DFT results

HSE12s run on Cu1 Ge2 Zr1 [P4/nmm, No. 129] (remark: doubtful: the k-mesh, or the interpolation on it, may be too coarse) finished: average DOS within approximately ±0.2 eV of the Fermi level = 0.345 states/eV per atom